Relaxed structures from a DFT study of Fe on Si's site at the Si core of the basal 30° Shockley partial in SiC (P63mc)

They can include metastable forms and reference structures, such as a clean host or a free molecule. Learned potentials proposed many of the starting structures, and made any amorphous part.

The defect in the dipole's cell (C448FeSi447, charge +1, net moment 3 μB), relaxed in r2SCAN:
896
Lattice="19.1785 -20.1684 -0.681 18.2296 20.1684 0.7312 0 0 12.3107" pbc="T T T"
C 20.712 -0.31 0.023
Si 11.868 0.265 0.049
Si 17.143 0.312 0.038
Si 20.817 -2.199 0.142
C 15.395 -0.33 0.092
C 17.275 -17.957 0.182
Si 20.838 -17.332 0.189
C 20.889 -15.441 0.244
C 20.898 -5.351 0.247
Si 19.104 -4.728 0.233
C 19.053 -2.833 0.164
C 24.442 -2.793 0.197
Si 15.49 -2.219 0.197
Si 26.222 -2.151 0.222
C 15.556 -15.434 0.279
Si 19.117 -14.808 0.254
C 19.142 -12.913 0.287
C 24.502 -12.926 0.312
Si 15.588 -12.287 0.322
Si 20.927 -12.289 0.289
C 15.593 -10.404 0.324
C 20.933 -10.397 0.302
Si 17.37 -9.772 0.302
Si 22.714 -9.762 0.323
C 17.362 -7.879 0.286
C 22.707 -7.859 0.319
Si 15.582 -7.261 0.3
Si 20.918 -7.243 0.286
C 15.562 -5.376 0.274
Si 13.781 -4.757 0.313
Si 24.474 -4.696 0.283
C 13.742 -2.864 0.278
Si 10.25 -2.319 0.337
C 13.807 -12.905 0.363
C 10.257 -10.396 0.428
C 26.288 -10.402 0.383
Si 12.037 -9.776 0.376
Si 28.071 -9.769 0.448
C 12.033 -7.895 0.357
Si 10.253 -7.287 0.418
Si 26.285 -7.214 0.391
C 10.249 -5.416 0.422
C 26.282 -5.298 0.36
C 28.067 -7.854 0.473
Si 8.479 -4.786 0.495
Si 29.896 -4.707 0.531
C 8.486 -2.908 0.534
C 31.673 -5.349 0.588
C 29.94 -2.803 0.581
Si 4.999 -2.222 0.647
Si 8.667 0.247 0.591
C 3.22 -2.845 0.661
Si 31.762 -2.194 0.67
C 5.075 -0.328 0.745
C 31.905 -0.298 0.799
Si 3.327 0.312 0.772
Si 35.429 0.321 0.825
Si 30.188 0.358 0.857
C 3.427 2.203 0.868
Si 7.051 2.787 0.935
Si 33.749 2.848 0.95
C 8.848 2.115 0.988
C 30.226 2.244 1.008
C 7.091 4.686 0.994
Si 5.305 5.338 0.961
Si 7.112 7.86 1.039
Si 28.502 2.936 1.145
Si 10.698 5.297 1.121
Si 32.024 5.377 1.065
C 10.69 7.212 1.122
C 28.486 4.797 1.171
C 26.71 7.288 1.237
Si 12.472 7.853 1.205
Si 28.487 7.902 1.175
C 12.465 9.755 1.214
Si 24.926 10.398 1.229
C 24.929 12.278 1.224
Si 12.473 12.921 1.242
C 24.982 2.266 1.33
C 12.497 4.684 1.259
C 23.177 4.756 1.33
Si 16.075 5.35 1.33
Si 21.398 5.377 1.349
Si 26.708 5.413 1.251
C 16.052 7.247 1.284
C 21.383 7.266 1.313
Si 17.827 7.877 1.306
Si 23.152 7.897 1.288
C 17.818 9.766 1.292
C 23.15 9.775 1.267
Si 14.249 10.389 1.26
Si 19.596 10.4 1.293
C 14.253 12.292 1.278
C 19.604 12.293 1.298
Si 17.828 12.915 1.305
Si 23.159 12.908 1.269
C 17.853 14.805 1.334
C 23.175 14.791 1.299
Si 16.083 15.438 1.331
Si 21.411 15.431 1.334
C 14.34 2.19 1.426
C 19.704 2.216 1.437
Si 12.523 2.786 1.356
Si 17.914 2.838 1.433
Si 23.206 2.873 1.383
C 17.864 4.727 1.363
C 16.133 17.334 1.389
Si 17.926 17.963 1.409
C 23.352 -0.292 1.542
Si 19.803 0.322 1.545
Si 25.077 0.384 1.483
C 18.006 19.859 1.487
C 18.058 -0.322 1.581
Si 14.451 0.298 1.604
C 19.934 -17.959 1.713
Si 18.172 -17.327 1.731
C 16.393 -2.847 1.736
C 21.733 -2.819 1.703
Si 18.148 -2.21 1.691
Si 23.501 -2.178 1.7
C 12.663 -0.352 1.697
C 18.218 -15.439 1.787
Si 16.451 -14.803 1.818
Si 21.795 -14.814 1.793
C 21.82 -12.915 1.825
Si 18.254 -12.289 1.831
Si 23.607 -12.293 1.848
C 18.26 -10.401 1.839
Si 20.039 -9.767 1.838
C 14.694 -7.882 1.848
C 20.031 -7.871 1.826
Si 18.247 -7.253 1.818
C 18.225 -5.365 1.783
C 23.583 -5.33 1.823
Si 16.44 -4.74 1.795
Si 21.781 -4.717 1.78
C 27.197 -2.719 1.832
Si 12.828 -2.235 1.809
C 16.473 -12.913 1.851
Si 12.925 -12.277 1.912
C 12.927 -10.401 1.906
C 23.61 -10.395 1.868
Si 14.703 -9.772 1.866
Si 25.394 -9.761 1.913
C 25.388 -7.846 1.92
Si 12.913 -7.267 1.884
Si 23.597 -7.23 1.862
C 12.894 -5.381 1.868
Si 11.113 -4.759 1.944
Si 27.187 -4.662 1.908
Si 9.364 -9.776 1.976
C 9.362 -7.902 1.962
Si 7.59 -7.277 2.022
Si 28.966 -7.226 2.029
C 7.598 -5.402 2.045
C 28.974 -5.314 2.043
C 11.067 -2.833 1.951
Si 5.839 -4.75 2.103
Si 32.582 -4.722 2.15
Si 7.666 -2.26 2.116
Si 29.042 -2.172 2.107
C 5.877 -2.857 2.161
C 32.63 -2.822 2.213
Si 2.35 -2.209 2.21
C 7.827 -0.368 2.194
Si 34.435 -2.201 2.254
C 2.421 -0.314 2.288
C 29.314 -0.289 2.342
Si 0.671 0.319 2.308
Si 6.027 0.287 2.274
C 34.522 -0.306 2.352
Si 32.769 0.332 2.38
C 6.126 2.175 2.442
Si 4.346 2.82 2.425
Fe 27.634 0.479 2.549
C 32.851 2.22 2.484
C 4.396 4.714 2.484
Si 9.781 2.727 2.619
Si 31.106 2.868 2.557
C 9.792 4.646 2.624
C 31.128 4.75 2.609
Si 8.002 5.309 2.557
C 8.008 7.223 2.583
C 27.59 2.364 2.705
Si 29.372 5.411 2.695
C 29.376 7.286 2.703
Si 9.793 7.849 2.651
C 9.787 9.757 2.677
Si 11.57 10.392 2.743
Si 25.814 2.912 2.848
C 25.822 4.785 2.809
Si 13.395 5.329 2.8
C 13.375 7.232 2.76
C 24.042 7.28 2.826
Si 15.154 7.866 2.811
Si 20.491 7.887 2.849
Si 25.816 7.902 2.781
C 15.144 9.76 2.805
C 20.485 9.771 2.831
C 25.816 9.773 2.76
Si 16.925 10.395 2.828
Si 22.261 10.403 2.811
C 11.569 12.303 2.767
C 16.931 12.292 2.84
C 22.268 12.29 2.811
Si 15.153 12.915 2.826
Si 20.496 12.915 2.838
C 11.607 2.136 2.898
C 22.35 2.232 2.944
C 15.191 4.714 2.87
C 20.524 4.737 2.9
Si 18.741 5.363 2.895
Si 24.044 5.399 2.854
C 18.72 7.256 2.852
C 15.177 14.809 2.855
C 20.517 14.801 2.867
Si 18.751 15.436 2.883
C 18.796 17.33 2.938
C 17.037 2.206 2.982
Si 15.238 2.824 2.954
Si 20.568 2.85 2.963
C 15.403 -0.335 3.136
C 20.696 -0.311 3.103
C 25.948 -0.235 3.06
Si 17.148 0.311 3.095
Si 22.437 0.338 3.064
C 19.049 -2.834 3.244
Si 20.811 -2.2 3.221
C 17.273 -17.956 3.259
Si 20.84 -17.332 3.264
C 20.89 -15.441 3.321
Si 19.117 -14.808 3.331
C 15.563 -5.377 3.348
C 20.895 -5.353 3.325
Si 19.102 -4.729 3.312
C 13.742 -2.868 3.335
C 24.442 -2.781 3.276
Si 15.49 -2.223 3.262
Si 26.232 -2.123 3.313
Si 11.792 0.254 3.297
C 15.555 -15.434 3.356
C 13.807 -12.905 3.439
C 19.142 -12.913 3.365
C 24.5 -12.922 3.389
Si 15.588 -12.287 3.398
Si 20.927 -12.289 3.366
C 15.593 -10.404 3.399
C 20.933 -10.397 3.379
Si 17.37 -9.772 3.378
Si 22.714 -9.763 3.401
C 12.033 -7.895 3.434
C 17.362 -7.879 3.362
C 22.706 -7.861 3.396
Si 15.582 -7.262 3.377
Si 20.917 -7.245 3.364
C 26.281 -5.298 3.438
Si 13.782 -4.759 3.386
Si 24.477 -4.692 3.362
C 10.257 -10.394 3.506
C 26.288 -10.402 3.461
Si 12.037 -9.776 3.452
Si 28.071 -9.769 3.526
Si 10.253 -7.288 3.486
Si 26.284 -7.214 3.469
C 10.248 -5.418 3.492
C 28.067 -7.853 3.55
Si 8.476 -4.791 3.584
Si 29.89 -4.696 3.614
C 8.475 -2.918 3.645
Si 10.229 -2.317 3.598
C 31.669 -5.344 3.666
C 3.221 -2.845 3.732
C 29.925 -2.785 3.672
Si 5.001 -2.222 3.716
Si 31.745 -2.184 3.756
C 5.084 -0.327 3.789
Si 3.332 0.312 3.829
Si 8.595 0.262 3.84
C 31.845 -0.288 3.904
Si 35.426 0.322 3.903
C 3.43 2.202 3.943
Si 30.09 0.373 3.977
Si 7.037 2.803 4.02
Si 33.747 2.848 4.028
Si 5.301 5.344 4.039
C 8.813 2.138 4.084
C 30.203 2.248 4.096
C 7.083 4.696 4.073
Si 32.023 5.377 4.142
Si 7.112 7.86 4.116
C 10.219 -0.507 4.16
Si 28.473 2.919 4.243
C 28.479 4.792 4.242
Si 10.7 5.297 4.196
C 10.691 7.213 4.199
C 12.503 4.689 4.33
Si 26.706 5.414 4.327
C 26.709 7.29 4.313
Si 12.473 7.852 4.282
Si 28.486 7.904 4.251
C 12.465 9.755 4.291
C 23.15 9.776 4.345
Si 14.248 10.391 4.337
Si 24.926 10.399 4.306
C 24.93 12.28 4.3
Si 12.471 12.924 4.32
Si 23.159 12.909 4.345
C 24.975 2.264 4.415
Si 12.537 2.796 4.427
C 17.863 4.725 4.442
C 23.175 4.757 4.409
Si 16.074 5.349 4.409
Si 21.397 5.377 4.427
C 16.051 7.246 4.362
C 21.382 7.267 4.391
Si 17.826 7.877 4.384
Si 23.151 7.898 4.366
C 17.817 9.766 4.37
Si 19.596 10.4 4.371
C 14.252 12.294 4.355
C 19.603 12.293 4.376
Si 17.828 12.915 4.383
C 17.853 14.805 4.412
C 23.175 14.791 4.372
Si 16.083 15.438 4.409
Si 21.411 15.431 4.409
C 14.357 2.191 4.498
C 19.701 2.216 4.518
Si 17.911 2.836 4.513
Si 23.205 2.873 4.465
C 16.133 17.334 4.466
Si 17.925 17.964 4.486
C 23.325 -0.291 4.622
Si 19.792 0.32 4.626
Si 25.053 0.374 4.556
C 18.004 19.859 4.565
C 18.04 -0.321 4.663
Si 14.537 0.297 4.667
C 19.936 -17.96 4.79
Si 18.173 -17.328 4.807
C 16.382 -2.843 4.815
C 21.727 -2.822 4.779
Si 18.14 -2.21 4.77
Si 23.492 -2.175 4.779
C 12.848 -0.367 4.753
C 18.218 -15.439 4.864
Si 16.45 -14.803 4.895
Si 21.792 -14.81 4.871
C 16.472 -12.912 4.929
C 21.818 -12.913 4.903
Si 18.254 -12.289 4.909
Si 23.607 -12.293 4.927
C 18.26 -10.401 4.916
C 23.61 -10.395 4.946
Si 14.708 -9.777 4.944
Si 20.039 -9.768 4.915
C 14.705 -7.895 4.925
C 20.029 -7.871 4.904
Si 18.245 -7.253 4.896
Si 23.597 -7.232 4.938
C 12.928 -5.42 4.946
C 18.222 -5.364 4.861
C 23.581 -5.333 4.898
Si 16.435 -4.738 4.874
Si 21.779 -4.718 4.857
C 27.193 -2.729 4.91
Si 12.873 -2.262 4.883
Si 12.925 -12.275 4.989
C 12.928 -10.399 4.984
Si 25.394 -9.761 4.99
C 9.365 -7.894 5.041
C 25.388 -7.846 4.997
Si 12.93 -7.287 4.962
Si 11.154 -4.839 5.019
Si 27.186 -4.661 4.986
C 11.167 -3.01 5.021
Si 9.366 -9.772 5.054
Si 7.588 -7.279 5.101
Si 28.966 -7.225 5.107
C 7.59 -5.407 5.125
C 28.973 -5.315 5.121
Si 5.829 -4.757 5.182
Si 32.583 -4.722 5.226
C 5.844 -2.87 5.24
Si 7.603 -2.252 5.197
Si 29.018 -2.146 5.213
C 32.633 -2.824 5.286
Si 2.357 -2.209 5.288
Si 34.434 -2.201 5.329
C 7.616 -0.358 5.294
C 2.439 -0.313 5.364
C 34.523 -0.305 5.423
Si 0.678 0.318 5.384
Si 5.93 0.303 5.365
C 29.152 -0.257 5.488
Si 32.771 0.334 5.451
C 6.102 2.189 5.522
Si 4.336 2.832 5.505
C 32.849 2.222 5.559
Si 31.102 2.869 5.632
C 4.389 4.721 5.562
Si 8.003 5.31 5.634
Si 9.8 2.74 5.686
C 9.797 4.653 5.701
C 31.127 4.752 5.686
C 8.009 7.223 5.661
Si 9.793 7.849 5.729
C 27.583 2.37 5.785
Si 29.373 5.417 5.765
C 13.374 7.23 5.838
C 29.376 7.291 5.777
C 9.787 9.757 5.755
C 25.816 9.777 5.837
Si 11.57 10.393 5.82
C 11.569 12.303 5.845
C 10.245 -0.516 5.9
Si 25.828 2.933 5.916
C 25.818 4.797 5.886
Si 13.392 5.326 5.881
Si 24.046 5.404 5.931
C 18.72 7.256 5.93
C 24.041 7.284 5.903
Si 15.153 7.866 5.889
Si 20.492 7.886 5.927
Si 25.816 7.905 5.858
C 15.143 9.76 5.883
C 20.486 9.771 5.909
Si 16.925 10.395 5.906
Si 22.262 10.403 5.889
C 16.931 12.292 5.917
C 22.269 12.291 5.888
Si 15.153 12.915 5.904
Si 20.496 12.916 5.915
C 15.178 14.809 5.932
C 20.519 14.802 5.944
C 11.638 2.154 5.957
C 22.351 2.231 6.026
Si 15.234 2.823 6.035
Si 20.57 2.85 6.042
C 15.189 4.713 5.951
C 20.525 4.737 5.978
Si 18.742 5.362 5.972
Si 18.752 15.436 5.96
C 18.799 17.331 6.015
C 25.935 -0.285 6.075
Si 22.436 0.337 6.143
Si 27.579 0.551 6.136
C 17.035 2.206 6.065
C 15.395 -0.33 6.248
C 20.696 -0.313 6.184
Si 11.868 0.265 6.204
Si 17.144 0.311 6.195
C 17.272 -17.956 6.335
Si 20.839 -17.332 6.343
C 19.049 -2.835 6.321
Si 20.81 -2.201 6.299
C 15.554 -15.434 6.433
C 20.889 -15.441 6.399
Si 19.117 -14.807 6.409
C 19.142 -12.912 6.443
Si 20.927 -12.289 6.444
C 17.362 -7.879 6.441
Si 20.917 -7.245 6.441
C 15.562 -5.376 6.43
C 20.895 -5.353 6.402
Si 19.102 -4.73 6.389
Si 24.47 -4.698 6.439
C 13.742 -2.864 6.434
C 24.427 -2.8 6.351
Si 15.49 -2.22 6.353
Si 26.2 -2.14 6.367
C 13.806 -12.904 6.517
C 24.502 -12.925 6.467
Si 15.587 -12.287 6.477
C 15.593 -10.404 6.479
C 20.933 -10.397 6.457
C 26.288 -10.402 6.538
Si 12.037 -9.775 6.531
Si 17.37 -9.771 6.457
Si 22.714 -9.763 6.478
C 12.033 -7.894 6.512
C 22.706 -7.86 6.474
Si 15.582 -7.261 6.455
Si 26.284 -7.213 6.547
C 26.279 -5.298 6.516
Si 13.781 -4.757 6.469
Si 10.25 -2.319 6.493
C 10.258 -10.395 6.583
Si 28.071 -9.769 6.603
C 28.067 -7.853 6.628
Si 10.253 -7.287 6.573
C 10.249 -5.415 6.577
C 31.673 -5.348 6.743
Si 8.479 -4.786 6.651
Si 29.896 -4.699 6.69
C 8.487 -2.908 6.69
C 29.939 -2.798 6.743
Si 8.667 0.247 6.746
C 3.221 -2.845 6.816
Si 5 -2.222 6.802
Si 31.756 -2.191 6.83
C 5.075 -0.328 6.9
Si 3.328 0.313 6.926
C 31.88 -0.295 6.971
Si 30.147 0.348 7.042
Si 35.424 0.322 6.978
C 3.427 2.203 7.023
C 8.848 2.115 7.144
Si 7.051 2.788 7.091
Si 33.746 2.848 7.104
C 7.091 4.686 7.149
Si 5.304 5.339 7.116
C 30.203 2.243 7.169
Si 32.021 5.377 7.219
Si 7.112 7.86 7.194
Si 28.482 2.972 7.299
C 28.49 4.824 7.32
Si 10.698 5.297 7.277
C 10.69 7.213 7.278
Si 28.487 7.903 7.329
C 12.497 4.684 7.414
Si 26.709 5.422 7.402
C 16.052 7.247 7.44
C 26.708 7.296 7.391
Si 12.472 7.853 7.36
Si 23.152 7.898 7.444
C 12.465 9.755 7.369
C 17.818 9.766 7.447
C 23.15 9.776 7.423
Si 14.249 10.39 7.415
Si 19.596 10.4 7.448
Si 24.926 10.399 7.385
C 14.253 12.292 7.433
C 24.929 12.279 7.379
Si 12.473 12.923 7.398
Si 23.159 12.908 7.425
C 24.996 2.252 7.488
Si 12.523 2.786 7.511
Si 23.218 2.868 7.542
C 17.864 4.726 7.519
C 23.181 4.753 7.487
Si 16.075 5.35 7.486
Si 21.401 5.374 7.505
C 21.384 7.265 7.469
Si 17.827 7.877 7.461
C 19.604 12.293 7.454
Si 17.828 12.915 7.46
C 17.853 14.805 7.489
C 23.175 14.791 7.454
Si 16.082 15.438 7.486
Si 21.411 15.431 7.489
C 16.132 17.335 7.542
Si 25.068 0.355 7.62
C 14.34 2.189 7.582
C 19.704 2.216 7.596
Si 17.914 2.838 7.591
Si 17.925 17.964 7.563
C 18.003 19.859 7.639
C 18.058 -0.322 7.742
C 23.342 -0.297 7.705
Si 19.803 0.321 7.707
Si 18.148 -2.211 7.849
Si 14.451 0.298 7.76
C 19.934 -17.959 7.867
Si 18.172 -17.327 7.884
C 18.218 -15.438 7.941
Si 21.795 -14.814 7.948
C 18.225 -5.365 7.94
Si 21.779 -4.719 7.936
C 16.393 -2.847 7.892
C 21.728 -2.822 7.859
Si 23.496 -2.184 7.857
C 12.663 -0.352 7.852
Si 16.451 -14.803 7.972
C 16.472 -12.912 8.006
C 21.82 -12.915 7.981
Si 18.254 -12.289 7.987
Si 23.607 -12.293 8.004
C 18.26 -10.401 7.994
C 23.61 -10.395 8.023
Si 14.703 -9.771 8.022
Si 20.039 -9.767 7.993
C 14.694 -7.882 8.003
C 20.031 -7.871 7.982
Si 12.913 -7.267 8.04
Si 18.247 -7.253 7.974
Si 23.597 -7.232 8.018
C 12.894 -5.381 8.024
C 23.581 -5.334 7.979
Si 16.44 -4.74 7.951
C 27.206 -2.719 7.977
Si 12.828 -2.235 7.965
Si 12.925 -12.275 8.068
C 12.927 -10.4 8.061
Si 9.365 -9.777 8.132
Si 25.394 -9.761 8.068
C 9.363 -7.902 8.118
C 25.388 -7.847 8.075
Si 11.113 -4.759 8.1
Si 27.191 -4.658 8.06
C 11.067 -2.833 8.107
Si 7.59 -7.277 8.178
Si 28.966 -7.226 8.184
C 7.598 -5.402 8.2
C 28.976 -5.317 8.198
Si 5.839 -4.75 8.259
Si 32.584 -4.724 8.305
C 5.876 -2.857 8.316
Si 7.666 -2.26 8.271
Si 29.053 -2.163 8.284
C 7.827 -0.368 8.349
C 32.634 -2.825 8.367
Si 2.35 -2.209 8.365
Si 34.436 -2.202 8.409
C 2.421 -0.314 8.442
Si 6.027 0.287 8.429
C 34.526 -0.306 8.505
Si 0.671 0.319 8.461
Si 32.773 0.331 8.534
Si 27.641 0.547 8.505
C 29.281 -0.293 8.586
C 6.126 2.175 8.597
C 32.851 2.22 8.637
Si 4.346 2.82 8.58
C 4.396 4.714 8.639
Si 31.103 2.866 8.706
Si 8.001 5.309 8.712
C 8.008 7.223 8.738
Si 9.781 2.727 8.774
C 9.791 4.646 8.78
C 31.128 4.75 8.764
Si 29.373 5.417 8.85
Si 9.793 7.849 8.806
C 9.787 9.756 8.832
C 27.623 2.364 8.865
C 13.375 7.232 8.915
C 29.376 7.291 8.861
Si 25.817 7.903 8.937
C 25.816 9.775 8.916
Si 11.57 10.392 8.898
C 11.57 12.301 8.922
Si 25.854 2.922 8.99
C 15.19 4.714 9.025
C 25.828 4.79 8.961
Si 13.394 5.329 8.956
Si 24.053 5.399 9.007
C 18.721 7.255 9.008
C 24.044 7.281 8.981
Si 15.154 7.866 8.966
Si 20.493 7.885 9.005
C 15.144 9.76 8.96
C 20.486 9.77 8.986
Si 16.925 10.395 8.983
Si 22.262 10.403 8.967
C 16.932 12.292 8.995
C 22.268 12.29 8.966
Si 15.154 12.915 8.981
Si 20.496 12.915 8.993
C 15.179 14.808 9.01
C 20.517 14.801 9.022
Si 18.751 15.436 9.037
C 11.607 2.135 9.053
C 17.036 2.206 9.138
C 22.359 2.23 9.102
Si 15.237 2.824 9.11
Si 20.574 2.849 9.119
C 20.528 4.736 9.056
Si 18.743 5.362 9.05
C 18.796 17.33 9.092
C 26.068 -0.246 9.177
Si 22.454 0.337 9.225
C 15.403 -0.335 9.293
C 20.708 -0.311 9.267
Si 17.147 0.311 9.253
C 17.276 -17.956 9.412
Si 20.84 -17.332 9.419
C 19.051 -2.833 9.402
C 24.45 -2.787 9.426
Si 15.49 -2.223 9.418
Si 20.815 -2.199 9.379
Si 26.236 -2.124 9.445
C 15.556 -15.433 9.51
C 20.89 -15.442 9.476
Si 19.117 -14.808 9.486
C 19.142 -12.913 9.52
C 24.5 -12.922 9.545
Si 20.927 -12.289 9.521
C 20.933 -10.397 9.535
Si 17.37 -9.771 9.534
C 17.362 -7.879 9.517
Si 15.582 -7.262 9.533
Si 20.918 -7.244 9.52
C 15.563 -5.377 9.504
C 20.896 -5.352 9.482
Si 13.782 -4.759 9.541
Si 19.103 -4.729 9.468
Si 24.478 -4.692 9.514
C 13.742 -2.868 9.49
Si 11.792 0.254 9.453
C 13.808 -12.904 9.595
Si 15.588 -12.287 9.553
C 15.593 -10.404 9.554
C 26.288 -10.402 9.616
Si 12.037 -9.776 9.607
Si 22.714 -9.763 9.557
C 12.033 -7.895 9.59
C 22.706 -7.861 9.553
Si 10.253 -7.288 9.642
Si 26.285 -7.214 9.623
C 10.248 -5.418 9.648
C 26.283 -5.298 9.591
C 10.257 -10.394 9.663
Si 28.071 -9.769 9.681
C 28.067 -7.855 9.705
Si 8.476 -4.792 9.739
C 31.674 -5.351 9.821
Si 29.897 -4.706 9.77
C 8.474 -2.918 9.8
C 29.94 -2.806 9.83
Si 10.229 -2.317 9.753
C 3.221 -2.844 9.887
Si 5.001 -2.222 9.871
Si 31.757 -2.191 9.912
C 5.084 -0.327 9.944
Si 3.331 0.312 9.984
Si 8.594 0.262 9.995
C 31.876 -0.295 10.065
Si 35.434 0.322 10.055
Si 30.134 0.356 10.116
C 3.429 2.202 10.098
C 8.813 2.138 10.24
Si 7.037 2.803 10.176
Si 33.75 2.85 10.179
C 7.083 4.696 10.228
Si 5.301 5.343 10.195
C 10.218 -0.507 10.316
C 30.218 2.239 10.253
Si 32.024 5.378 10.295
Si 7.112 7.86 10.272
Si 28.494 2.925 10.376
C 28.486 4.792 10.406
Si 10.7 5.297 10.351
C 10.691 7.213 10.354
Si 12.473 7.852 10.437
Si 28.487 7.904 10.409
C 12.465 9.754 10.446
C 12.503 4.689 10.486
Si 26.712 5.413 10.48
C 16.052 7.246 10.517
C 21.384 7.265 10.546
C 26.71 7.289 10.469
Si 17.827 7.876 10.539
Si 23.153 7.897 10.521
C 17.818 9.765 10.525
C 23.15 9.775 10.501
Si 14.249 10.389 10.492
Si 19.596 10.399 10.526
Si 24.927 10.399 10.462
C 14.254 12.291 10.511
C 19.604 12.292 10.531
C 24.93 12.28 10.456
Si 12.474 12.921 10.475
Si 17.829 12.915 10.539
Si 23.159 12.909 10.5
C 23.175 14.791 10.527
C 25.007 2.264 10.562
Si 12.536 2.796 10.582
Si 23.222 2.869 10.616
C 17.863 4.725 10.597
C 23.184 4.753 10.563
Si 16.074 5.349 10.564
Si 21.402 5.375 10.582
C 17.854 14.805 10.567
Si 16.084 15.437 10.563
Si 21.411 15.431 10.564
C 16.135 17.333 10.62
Si 17.927 17.963 10.641
Si 25.132 0.383 10.681
C 14.357 2.191 10.654
C 19.702 2.215 10.672
Si 17.912 2.836 10.667
C 18.009 19.859 10.719
C 18.043 -0.32 10.819
C 23.39 -0.288 10.776
Si 14.535 0.297 10.822
Si 19.796 0.321 10.783
C 19.937 -17.96 10.945
C 21.739 -2.817 10.935
Si 18.142 -2.209 10.926
Si 23.511 -2.178 10.93
C 12.847 -0.367 10.909
Si 18.173 -17.329 10.962
C 18.218 -15.439 11.02
Si 21.792 -14.81 11.026
C 18.222 -5.363 11.017
Si 16.435 -4.738 11.029
Si 21.784 -4.716 11.012
C 16.383 -2.843 10.97
Si 12.873 -2.262 11.039
Si 16.451 -14.803 11.05
C 16.472 -12.912 11.084
C 21.818 -12.913 11.059
Si 12.926 -12.276 11.146
Si 18.254 -12.289 11.064
Si 23.607 -12.293 11.082
C 12.928 -10.4 11.139
C 18.26 -10.401 11.072
C 23.61 -10.395 11.102
Si 14.708 -9.778 11.099
Si 20.039 -9.767 11.071
Si 25.394 -9.76 11.146
C 14.705 -7.895 11.081
C 20.03 -7.871 11.06
Si 12.93 -7.287 11.117
Si 18.245 -7.252 11.051
Si 23.598 -7.23 11.094
C 12.927 -5.42 11.101
C 23.584 -5.332 11.054
Si 27.189 -4.664 11.137
C 27.2 -2.728 11.061
Si 9.366 -9.773 11.21
C 9.365 -7.894 11.197
C 25.389 -7.846 11.152
Si 11.154 -4.839 11.174
C 11.167 -3.01 11.176
Si 7.588 -7.279 11.257
Si 28.966 -7.229 11.262
C 7.59 -5.407 11.28
C 28.974 -5.322 11.276
Si 5.829 -4.756 11.337
Si 32.586 -4.726 11.381
C 5.844 -2.87 11.395
C 32.64 -2.829 11.443
Si 7.603 -2.252 11.353
Si 2.357 -2.209 11.443
Si 29.03 -2.167 11.353
C 7.615 -0.358 11.449
Si 34.441 -2.202 11.485
C 2.44 -0.313 11.519
Si 0.68 0.318 11.54
Si 5.93 0.303 11.521
C 29.186 -0.27 11.621
C 34.541 -0.307 11.578
Si 32.798 0.333 11.598
C 6.102 2.189 11.677
C 32.861 2.222 11.713
Si 4.335 2.832 11.66
C 4.389 4.721 11.717
Si 9.8 2.74 11.842
Si 31.118 2.872 11.779
C 31.132 4.752 11.84
Si 8.003 5.31 11.789
C 8.008 7.223 11.816
C 27.603 2.338 11.946
C 9.797 4.653 11.856
Si 29.376 5.412 11.922
C 29.377 7.286 11.938
Si 9.793 7.848 11.884
C 9.787 9.756 11.91
C 25.827 4.788 12.041
Si 13.392 5.326 12.036
C 13.374 7.23 11.994
Si 15.153 7.865 12.044
Si 25.818 7.902 12.014
C 15.143 9.759 12.038
C 25.817 9.775 11.994
Si 11.57 10.391 11.976
Si 22.262 10.403 12.044
C 11.57 12.301 12
C 22.269 12.291 12.044
C 10.244 -0.516 12.055
C 11.638 2.154 12.113
Si 25.833 2.926 12.076
C 15.189 4.713 12.106
C 20.527 4.736 12.132
Si 18.743 5.362 12.127
Si 24.05 5.4 12.086
C 18.721 7.256 12.085
C 24.044 7.281 12.059
Si 20.492 7.886 12.082
C 20.486 9.771 12.064
Si 16.925 10.394 12.061
C 16.932 12.291 12.072
Si 15.154 12.914 12.059
Si 20.496 12.915 12.071
C 15.18 14.807 12.087
C 20.519 14.802 12.1
Si 18.752 15.436 12.115
Si 27.65 0.537 12.183
C 17.034 2.206 12.219
C 22.357 2.231 12.173
Si 15.233 2.823 12.19
Si 20.573 2.849 12.194
C 18.799 17.331 12.171
C 26.019 -0.268 12.285
Si 22.459 0.339 12.29
